DFT results

Cs4Cu3Ag (Pmm2), +2% biaxial strain in the (001) plane, other dimensions held by PET-OMat-S (machine-learned potential) (remark: without LO-TO splitting) → highest optical phonon frequency at Γ 168 cm⁻¹
strontium trisulfide (#41), with the lattice vectors of BaS3 by SOGGA (remark: without LO-TO splitting) → highest optical phonon frequency at Γ 471 cm⁻¹